When rhenium substituting for zinc (ReZn) in chalcopyrite zinc tin phosphide (1/8 substitution) is calculated with r2SCAN+D3(BJ)-ATM (remark: doubtful: the moment doesn't fit the electron count, so bands are partly filled on this k-mesh), the total spin magnetic moment of the cell is 0.852 μ_B and the maximum local spin moment is 0.202 μ_B.